DFT results

Ta3Nb2W3 in Immm by r2SCAN -> elastic constant C$_{11}$ 330 GPa, elastic constant C$_{12}$ 199 GPa, elastic constant C$_{13}$ 193 GPa, elastic constant C$_{22}$ 311 GPa, elastic constant C$_{23}$ 166 GPa, elastic constant C$_{33}$ 332 GPa